Relaxed structures from a DFT study of Co on Ga's site at the threading mixed (a+c) dislocation in GaN (P63mc)

They can include metastable forms and reference structures, such as a clean host or a free molecule. Learned potentials proposed many of the starting structures, and made any amorphous part.

The defect in the dipole's cell (CoGa335N336, charge +2, net moment 2 μB), relaxed in r2SCAN:
672
Lattice="19.2073 -19.3712 2.4399 18.9034 19.3712 -3.2153 0 0 10.3674" pbc="T T T"
N 16.953 11.998 -1.869
N 21.713 9.215 -1.771
N 20.17 11.985 -1.759
N 23.339 11.994 -1.791
N 15.474 14.851 -1.819
N 18.725 14.771 -1.665
Ga 13.678 10.165 -1.553
N 21.921 14.762 -1.64
Ga 28.057 7.442 -1.485
N 17.448 17.576 -1.455
Ga 26.454 10.159 -1.362
N 20.626 17.536 -1.44
Ga 16.894 10.121 -1.276
Ga 15.337 12.951 -1.323
Ga 24.917 7.427 -1.185
Ga 23.3 10.159 -1.174
Ga 24.937 12.913 -1.183
Ga 26.634 4.726 -1.099
Ga 18.55 7.353 -1.137
Ga 21.76 7.39 -1.078
Ga 20.115 10.134 -1.147
Ga 18.573 12.9 -1.132
Ga 21.773 12.907 -1.091
Ga 17.153 15.701 -1.009
Ga 20.342 4.615 -0.906
Ga 23.519 4.649 -0.927
Ga 20.357 15.672 -0.944
Ga 28.588 2.079 -0.78
Ga 35.325 0.976 -0.65
Ga 25.456 1.91 -0.682
Ga 19.081 18.452 -0.724
Ga 32.17 1.296 -0.643
Ga 19.144 1.824 -0.619
Ga 22.302 1.865 -0.624
Ga 30.319 -0.533 -0.523
N 32.516 4.782 -0.377
Ga 21.062 -0.927 -0.292
Ga 24.22 -0.892 -0.318
Ga 27.36 -0.815 -0.338
N 7.075 4.639 -0.285
Ga 12.856 0.542 -0.131
Ga 34.143 3.786 -0.144
N 10.352 4.572 -0.112
N 8.861 7.394 -0.065
Ga 26.213 -3.639 0.021
Ga 9.876 0.842 0.027
Ga 3.56 0.919 0.042
Ga 6.724 0.912 0.035
N 31.313 -4.39 0.118
N 10.524 10.206 0.097
Ga 29.487 -3.568 0.237
N 12.119 7.322 0.222
Ga 16.801 -3.796 0.313
Ga 5.436 3.696 0.257
Ga 8.647 3.666 0.328
N 13.715 4.404 0.413
N 29.676 4.738 0.364
Ga 7.207 6.469 0.45
N 13.722 10.179 0.42
N 28.006 7.445 0.457
Ga 11.922 3.578 0.556
Ga 10.426 6.415 0.639
N 15.33 7.282 0.595
N 26.417 10.174 0.582
N 15.374 12.971 0.645
Ga 31.275 -6.293 0.723
N 12.208 -4.763 0.729
N 16.918 10.123 0.69
Ga 15.402 -6.584 0.831
Co 31.215 3.991 0.778
N 26.629 4.688 0.844
N 18.569 7.33 0.827
N 24.906 7.413 0.762
N 20.118 10.134 0.81
N 23.284 10.164 0.776
N 18.573 12.918 0.828
N 24.899 12.942 0.766
N 10.647 -7.435 0.89
N 17.132 4.503 0.934
Ga 29.64 6.611 0.918
N 21.767 7.374 0.876
Ga 12.082 9.206 0.866
N 21.752 12.927 0.863
N 33.476 -1.638 0.984
N 23.538 4.622 1.025
Ga 13.673 6.293 1.021
N 17.132 15.729 0.952
N 20.323 15.704 1.012
Ga 13.85 -9.265 1.073
N 20.37 4.581 1.054
Ga 28.027 9.267 1.071
Ga 13.696 12.054 1.069
N 7.554 -7.391 1.241
Ga 13.856 -4.045 1.178
Ga 33.121 -3.53 1.232
N 28.616 1.99 1.17
Ga 15.277 9.176 1.189
N 19.038 18.494 1.23
Ga 12.28 -6.581 1.336
N 9.227 -4.666 1.27
N 35.336 1.038 1.312
N 32.178 1.423 1.305
N 19.17 1.779 1.341
N 22.334 1.834 1.333
N 25.49 1.876 1.278
Ga 26.511 6.533 1.343
Ga 16.933 11.983 1.347
N 30.298 -0.555 1.412
N 16.011 1.633 1.356
Ga 16.955 6.401 1.409
Ga 18.511 9.201 1.405
Ga 24.881 9.249 1.351
Ga 23.338 11.992 1.442
Ga 15.451 14.8 1.392
Ga 10.698 -9.238 1.51
N 6.159 -4.61 1.495
Ga 28.183 3.798 1.473
Ga 23.375 6.481 1.531
Ga 21.717 9.226 1.459
Ga 20.156 11.977 1.467
N 11.199 -1.988 1.567
N 24.248 -0.925 1.637
N 27.376 -0.861 1.614
Ga 15.614 3.507 1.597
Ga 20.192 6.452 1.555
Ga 18.701 14.745 1.557
Ga 21.899 14.746 1.589
N 8.055 -1.852 1.682
N 14.759 -1.375 1.702
N 17.905 -1.059 1.723
N 21.085 -0.966 1.664
Ga 35.143 -0.851 1.728
Ga 25.14 3.733 1.7
Ga 9.162 -6.506 1.784
N 4.893 -1.834 1.754
N 12.833 0.567 1.799
Ga 18.817 3.653 1.75
Ga 22.003 3.698 1.777
N 34.121 3.883 1.799
Ga 17.427 17.534 1.77
Ga 20.597 17.512 1.787
Ga 10.83 -3.827 1.85
N 23.036 -3.713 1.944
Ga 32.119 -0.572 1.862
N 19.876 -3.751 2.019
N 26.243 -3.679 1.983
N 3.588 0.942 1.997
N 6.753 0.938 1.989
N 9.894 0.879 1.98
Ga 27.124 1.012 2
Ga 30.286 1.369 1.978
N 23.062 -14.726 2.115
Ga 7.76 -3.71 2.133
Ga 17.675 0.829 2.107
Ga 20.807 0.909 2.083
Ga 23.962 0.947 2.054
Ga 33.841 2.021 2.107
N 19.888 -14.721 2.18
N 24.826 -11.971 2.247
N 21.624 -6.489 2.185
N 24.818 -6.463 2.168
Ga 4.625 -3.693 2.25
N 29.508 -3.565 2.182
Ga 14.656 0.576 2.248
N 5.465 3.718 2.214
N 21.626 -11.981 2.262
N 23.269 -9.227 2.256
N 26.487 -9.2 2.316
N 28.058 -6.403 2.32
N 16.771 -3.883 2.251
Ga 29.041 -1.685 2.349
N 8.682 3.696 2.291
N 16.762 -14.654 2.371
N 18.469 -11.968 2.424
N 20.092 -9.247 2.354
N 18.474 -6.538 2.369
Ga 19.561 -1.885 2.44
Ga 22.719 -1.844 2.385
Ga 25.879 -1.802 2.379
Ga 12.877 -1.398 2.403
Ga 9.696 -1.005 2.383
Ga 6.512 -0.931 2.447
N 7.232 6.486 2.41
Ga 19.599 -18.451 2.511
Ga 16.398 -2.034 2.53
Ga 3.341 -0.924 2.481
N 11.957 3.59 2.518
N 30.975 3.925 2.484
N 16.935 -9.255 2.615
N 10.464 6.428 2.606
Ga 21.467 -15.684 2.714
N 15.324 -11.934 2.747
N 31.342 -6.293 2.701
Ga 21.496 -4.625 2.687
Ga 24.67 -4.59 2.665
Ga 11.558 1.694 2.708
Ga 2.038 1.847 2.722
Ga 8.377 1.818 2.721
Ga 5.205 1.85 2.704
Ga 18.325 -15.676 2.822
Ga 23.22 -12.908 2.845
Ga 23.239 -7.374 2.84
N 15.34 -6.559 2.77
Ga 27.926 -4.504 2.792
Ga 32.694 4.753 2.827
N 29.549 6.558 2.849
N 12.118 9.196 2.838
Ga 20.059 -12.919 2.932
Ga 21.697 -10.155 2.932
Ga 24.874 -10.127 2.907
Ga 20.092 -7.411 2.946
Ga 26.443 -7.331 2.897
Ga 18.394 -4.685 2.855
Ga 7.093 4.615 2.937
Ga 28.084 -10.113 3.033
N 13.786 -9.236 3.013
N 13.725 -3.789 3
N 13.736 6.295 3
N 27.974 9.247 3.014
N 13.718 12.066 3.043
Ga 18.554 -10.162 3.112
Ga 29.679 -7.275 3.136
Ga 10.353 4.533 3.099
Ga 16.933 -12.881 3.166
N 12.202 -11.889 3.213
Ga 16.973 -7.44 3.232
N 33.114 -3.523 3.188
Ga 8.848 7.38 3.151
N 15.308 9.171 3.161
N 12.215 -6.525 3.277
Ga 15.325 -4.723 3.325
N 26.455 6.49 3.287
N 24.854 9.233 3.298
Ga 10.489 10.193 3.309
N 16.954 11.996 3.314
Ga 15.415 -10.143 3.444
Ga 31.369 -4.433 3.355
N 28.092 3.748 3.392
N 16.98 6.378 3.375
Ga 12.079 7.3 3.431
N 18.525 9.195 3.367
N 21.712 9.215 3.413
N 20.17 11.985 3.425
N 23.338 11.995 3.392
N 15.476 14.845 3.364
N 10.639 -9.207 3.45
N 15.542 3.518 3.534
N 20.183 6.426 3.512
N 23.342 6.448 3.482
N 18.726 14.769 3.519
N 21.921 14.762 3.544
Ga 13.821 -12.817 3.586
N 25.073 3.681 3.647
Ga 29.624 4.815 3.61
Ga 13.678 10.165 3.631
Ga 13.844 -7.443 3.67
N 9.107 -6.463 3.727
N 35.102 -0.812 3.679
N 18.771 3.621 3.709
N 21.951 3.655 3.731
Ga 13.766 4.424 3.65
Ga 28.034 7.469 3.71
N 20.626 17.535 3.744
N 17.449 17.572 3.729
N 10.741 -3.741 3.791
N 32.081 -0.553 3.793
Ga 15.299 7.293 3.805
Ga 26.448 10.167 3.823
Ga 12.272 -10.099 3.879
N 30.295 1.402 3.928
Ga 16.894 10.12 3.908
Ga 15.338 12.948 3.861
Ga 12.356 -4.73 3.973
N 20.754 0.86 4.036
N 23.907 0.895 4.009
N 27.087 0.976 3.959
Ga 18.549 7.353 4.047
Ga 24.909 7.429 3.999
Ga 20.114 10.134 4.037
Ga 23.298 10.16 4.01
Ga 24.935 12.916 4.001
Ga 10.709 -7.415 4.133
N 7.701 -3.661 4.08
N 17.622 0.789 4.057
N 33.836 2.096 4.051
Ga 17.09 4.558 4.147
Ga 26.601 4.723 4.098
Ga 21.757 7.39 4.106
Ga 18.573 12.899 4.052
Ga 21.772 12.907 4.093
N 4.579 -3.655 4.202
Ga 33.461 -1.727 4.2
N 14.618 0.548 4.182
Ga 17.153 15.699 4.175
Ga 20.357 15.672 4.24
N 22.668 -1.893 4.339
N 25.834 -1.85 4.334
N 28.976 -1.746 4.299
N 12.826 -1.328 4.339
N 9.646 -0.954 4.344
Ga 20.337 4.615 4.278
Ga 23.507 4.649 4.26
N 19.507 -1.939 4.394
N 3.294 -0.884 4.435
N 6.46 -0.886 4.403
Ga 28.585 2.087 4.413
N 19.619 -18.419 4.468
Ga 7.576 -7.39 4.48
Ga 9.25 -4.691 4.512
N 16.392 -2.113 4.481
Ga 35.335 0.973 4.536
Ga 25.454 1.909 4.505
Ga 19.08 18.451 4.46
N 21.445 -4.664 4.639
N 24.644 -4.621 4.625
Ga 32.207 1.264 4.551
Ga 15.99 1.714 4.577
Ga 19.144 1.824 4.565
Ga 22.301 1.865 4.56
N 21.486 -15.661 4.667
Ga 6.148 -4.625 4.729
Ga 30.317 -0.507 4.678
N 11.5 1.781 4.669
N 1.991 1.887 4.676
N 5.164 1.889 4.659
N 8.342 1.863 4.678
N 18.33 -15.64 4.772
N 23.23 -12.892 4.8
N 23.22 -7.388 4.794
N 18.315 -4.739 4.799
N 27.922 -4.547 4.762
Ga 11.149 -2.069 4.797
Ga 27.358 -0.815 4.848
N 32.545 4.763 4.763
N 20.052 -12.901 4.881
N 21.682 -10.152 4.883
N 24.881 -10.124 4.864
N 20.045 -7.429 4.893
N 26.449 -7.344 4.86
Ga 8.019 -1.883 4.908
Ga 14.742 -1.281 4.94
Ga 17.89 -0.995 4.944
Ga 21.062 -0.928 4.891
Ga 24.22 -0.894 4.866
N 7.076 4.639 4.899
N 28.11 -10.115 4.999
Ga 4.86 -1.856 4.982
Ga 34.17 3.782 5.035
N 16.906 -12.854 5.108
N 18.517 -10.159 5.057
N 29.717 -7.29 5.11
Ga 12.855 0.542 5.053
N 10.352 4.572 5.071
N 8.861 7.394 5.118
Ga 18.086 -17.504 5.228
N 16.901 -7.463 5.174
Ga 23.013 -3.681 5.171
Ga 26.214 -3.638 5.206
Ga 9.876 0.842 5.211
Ga 3.561 0.918 5.226
Ga 6.724 0.912 5.218
Ga 23.1 -14.752 5.344
N 15.203 -4.803 5.264
N 31.315 -4.393 5.3
Ga 19.867 -3.711 5.251
N 10.524 10.207 5.28
Ga 19.948 -14.755 5.414
N 15.359 -10.145 5.386
Ga 21.626 -6.464 5.418
Ga 24.802 -6.435 5.395
Ga 29.494 -3.568 5.424
Ga 5.438 3.695 5.44
N 12.119 7.322 5.405
N 13.764 -12.8 5.531
Ga 21.66 -11.991 5.495
Ga 24.836 -11.978 5.472
Ga 23.276 -9.217 5.486
Ga 26.474 -9.194 5.538
Ga 28.023 -6.383 5.539
Ga 16.801 -3.795 5.497
Ga 8.647 3.666 5.512
N 29.567 4.803 5.515
Ga 16.857 -14.7 5.608
Ga 20.122 -9.238 5.59
N 13.766 -7.469 5.611
Ga 18.501 -6.508 5.61
N 13.714 4.404 5.597
Ga 7.207 6.469 5.633
N 27.996 7.467 5.65
N 13.722 10.18 5.604
Ga 18.529 -11.984 5.662
Ga 11.922 3.578 5.74
N 12.203 -10.124 5.818
Ga 10.426 6.416 5.823
N 15.329 7.282 5.778
N 26.412 10.182 5.767
N 15.374 12.971 5.829
Ga 16.991 -9.259 5.857
Ga 31.276 -6.295 5.907
N 12.209 -4.759 5.913
Ga 31.208 4.045 5.9
N 24.899 7.418 5.944
N 16.917 10.123 5.874
N 24.897 12.945 5.949
Ga 15.415 -11.952 5.989
Ga 15.403 -6.581 6.014
N 26.607 4.69 6.039
N 18.567 7.33 6.01
Ga 12.081 9.207 6.049
N 20.117 10.135 5.994
N 23.282 10.166 5.96
N 18.573 12.918 6.012
N 21.751 12.928 6.047
N 10.645 -7.428 6.073
N 17.131 4.503 6.118
Ga 29.622 6.614 6.118
N 21.765 7.374 6.06
N 17.132 15.729 6.136
N 33.474 -1.653 6.162
N 20.367 4.581 6.238
N 23.53 4.623 6.211
Ga 13.673 6.293 6.205
N 20.323 15.704 6.196
Ga 13.85 -9.259 6.257
Ga 28.022 9.279 6.262
Ga 13.696 12.055 6.253
N 7.552 -7.386 6.424
Ga 13.857 -4.041 6.363
Ga 33.125 -3.536 6.417
N 28.639 2.024 6.363
Ga 15.277 9.176 6.373
N 19.039 18.494 6.413
Ga 12.282 -11.908 6.464
Ga 12.28 -6.577 6.52
N 9.227 -4.663 6.453
N 35.346 1.031 6.495
N 32.22 1.349 6.484
N 16.011 1.633 6.539
N 19.17 1.779 6.524
N 22.335 1.834 6.517
N 25.495 1.876 6.461
Ga 26.503 6.539 6.525
Ga 24.878 9.252 6.536
Ga 16.933 11.983 6.531
N 30.291 -0.533 6.602
Ga 28.205 3.849 6.647
Ga 16.954 6.401 6.593
Ga 18.51 9.201 6.589
Ga 21.716 9.227 6.643
Ga 23.337 11.993 6.626
Ga 15.451 14.8 6.577
Ga 10.693 -9.229 6.694
N 6.159 -4.608 6.678
Ga 20.191 6.452 6.738
Ga 23.372 6.482 6.716
Ga 20.156 11.978 6.651
Ga 18.701 14.745 6.74
N 11.199 -1.987 6.751
N 21.085 -0.966 6.848
N 24.247 -0.925 6.82
N 27.375 -0.854 6.797
Ga 15.613 3.507 6.781
Ga 21.899 14.746 6.773
N 8.055 -1.851 6.866
N 4.893 -1.833 6.938
N 14.758 -1.376 6.885
N 17.905 -1.059 6.906
Ga 35.14 -0.856 6.909
Ga 18.816 3.652 6.935
Ga 25.135 3.733 6.885
Ga 9.161 -6.502 6.968
Ga 10.829 -3.825 7.034
Ga 32.114 -0.583 7.049
N 12.833 0.568 6.982
Ga 21.999 3.698 6.962
N 34.144 3.869 6.967
Ga 17.428 17.535 6.952
Ga 20.597 17.513 6.971
N 23.036 -3.713 7.128
N 18.038 -17.456 7.181
N 19.876 -3.751 7.202
N 26.244 -3.675 7.167
N 3.589 0.942 7.181
N 6.754 0.938 7.173
N 9.894 0.88 7.164
Ga 23.966 0.947 7.237
Ga 27.144 1.026 7.177
Ga 30.341 1.441 7.2
N 23.065 -14.726 7.299
Ga 7.759 -3.709 7.317
Ga 17.675 0.828 7.291
Ga 20.808 0.909 7.266
Ga 33.842 2.015 7.289
N 19.894 -14.721 7.363
N 21.628 -11.981 7.446
N 24.826 -11.97 7.43
N 23.269 -9.226 7.439
N 21.625 -6.488 7.369
N 24.819 -6.461 7.352
N 16.771 -3.883 7.435
Ga 4.625 -3.692 7.434
N 29.51 -3.561 7.366
Ga 14.656 0.576 7.432
N 5.466 3.718 7.398
N 16.777 -14.652 7.549
N 20.093 -9.247 7.537
N 26.488 -9.2 7.5
N 28.059 -6.401 7.504
Ga 29.043 -1.675 7.527
N 8.683 3.696 7.475
N 18.472 -11.967 7.606
N 18.474 -6.538 7.553
Ga 19.56 -1.886 7.623
Ga 22.719 -1.843 7.569
Ga 25.88 -1.796 7.563
Ga 12.876 -1.396 7.587
Ga 9.696 -1.004 7.567
Ga 6.512 -0.93 7.63
N 7.232 6.486 7.593
Ga 19.603 -18.452 7.695
Ga 16.398 -2.035 7.714
Ga 3.341 -0.924 7.665
N 11.957 3.591 7.702
N 31.113 3.738 7.714
N 16.936 -9.256 7.799
Ga 24.671 -4.588 7.849
N 10.464 6.428 7.79
Ga 21.471 -15.685 7.897
N 15.331 -11.938 7.932
N 31.342 -6.292 7.885
Ga 21.496 -4.625 7.871
Ga 11.558 1.694 7.892
Ga 2.039 1.847 7.906
Ga 8.377 1.818 7.905
Ga 5.205 1.851 7.888
Ga 18.334 -15.676 8.007
Ga 23.221 -12.908 8.029
Ga 23.239 -7.374 8.024
N 15.341 -6.56 7.953
Ga 18.394 -4.685 8.039
Ga 27.928 -4.501 7.975
Ga 32.709 4.685 8.049
N 12.118 9.196 8.022
Ga 20.062 -12.919 8.116
Ga 21.698 -10.154 8.116
Ga 24.874 -10.127 8.09
Ga 20.092 -7.411 8.13
Ga 26.443 -7.33 8.08
Ga 7.093 4.615 8.12
N 29.57 6.515 8.059
Ga 28.084 -10.113 8.217
N 13.788 -9.237 8.197
N 13.726 -3.79 8.185
N 13.736 6.296 8.184
N 27.98 9.235 8.203
N 13.718 12.067 8.226
Ga 18.555 -10.162 8.296
Ga 29.679 -7.274 8.32
Ga 10.353 4.533 8.282
Ga 8.848 7.38 8.335
N 15.308 9.171 8.345
Ga 16.942 -12.883 8.353
N 12.205 -11.895 8.402
Ga 16.973 -7.441 8.416
N 33.117 -3.525 8.374
N 12.216 -6.525 8.46
Ga 15.326 -4.724 8.508
Ga 31.37 -4.43 8.539
N 26.459 6.491 8.467
N 24.856 9.232 8.482
Ga 10.489 10.193 8.492
Ga 15.417 -10.143 8.63
N 10.64 -9.206 8.634
N 28.163 3.781 8.609
N 16.981 6.378 8.559
Ga 12.079 7.3 8.615
N 18.526 9.196 8.551
N 15.543 3.518 8.718
Ga 29.807 4.716 8.727
N 20.184 6.427 8.696
N 23.346 6.448 8.666
Ga 13.833 -12.811 8.772
N 25.094 3.685 8.833
Ga 13.767 4.425 8.834
Ga 13.845 -7.444 8.854
N 9.107 -6.462 8.911
N 35.104 -0.812 8.861
N 18.774 3.621 8.893
N 21.958 3.657 8.916
N 10.741 -3.74 8.975
N 32.086 -0.554 8.985
Ga 15.299 7.294 8.989
Ga 12.272 -10.101 9.062
N 27.083 0.979 9.135
N 30.267 1.334 9.133
Ga 12.356 -4.731 9.156
N 17.622 0.789 9.24
N 20.754 0.861 9.22
N 23.908 0.897 9.192
N 33.825 2.096 9.24
Ga 10.71 -7.415 9.317
N 7.701 -3.66 9.264
Ga 17.091 4.558 9.331
N 4.579 -3.654 9.385
Ga 33.464 -1.723 9.384
N 14.618 0.548 9.365
N 22.668 -1.892 9.523
N 25.834 -1.848 9.518
N 28.969 -1.766 9.484
N 12.826 -1.328 9.522
N 9.646 -0.953 9.528
N 19.507 -1.939 9.578
N 3.293 -0.883 9.619
N 6.46 -0.886 9.586
N 19.623 -18.42 9.651
Ga 7.574 -7.386 9.665
Ga 9.25 -4.691 9.696
N 16.392 -2.113 9.665
N 21.445 -4.664 9.823
N 24.643 -4.621 9.808
Ga 15.99 1.714 9.761
N 5.163 1.889 9.843
N 21.489 -15.661 9.851
Ga 6.147 -4.624 9.914
N 27.919 -4.552 9.946
N 11.5 1.781 9.853
N 1.989 1.888 9.86
N 8.342 1.863 9.862
N 18.338 -15.642 9.956
N 23.231 -12.892 9.983
N 24.88 -10.124 10.048
N 23.219 -7.388 9.978
N 26.448 -7.346 10.044
N 18.315 -4.74 9.983
Ga 11.149 -2.069 9.981
N 20.053 -12.902 10.065
N 21.682 -10.152 10.066
N 20.045 -7.429 10.077
Ga 8.019 -1.883 10.092
Ga 14.742 -1.282 10.124
Ga 17.89 -0.995 10.128
N 18.517 -10.16 10.241
N 28.11 -10.115 10.183
Ga 4.86 -1.855 10.166
N 16.91 -12.86 10.293
N 29.717 -7.29 10.294
Ga 18.088 -17.506 10.411
N 16.9 -7.467 10.358
N 15.203 -4.806 10.448
Ga 19.866 -3.712 10.435
Ga 23.012 -3.681 10.355
Ga 23.101 -14.752 10.528
Ga 19.951 -14.756 10.598
N 15.358 -10.157 10.57
Ga 21.626 -6.464 10.601
Ga 24.801 -6.435 10.578
N 13.77 -12.847 10.713
Ga 21.66 -11.991 10.679
Ga 24.836 -11.978 10.656
Ga 23.276 -9.217 10.669
Ga 26.473 -9.195 10.722
Ga 28.022 -6.385 10.723
Ga 16.86 -14.706 10.791
Ga 18.529 -11.985 10.846
Ga 20.122 -9.239 10.774
N 13.766 -7.474 10.795
Ga 18.5 -6.51 10.793
N 12.207 -10.136 11
Ga 16.989 -9.265 11.041
Ga 15.409 -11.968 11.172
Ga 12.291 -11.926 11.641
N 18.033 -17.456 12.365
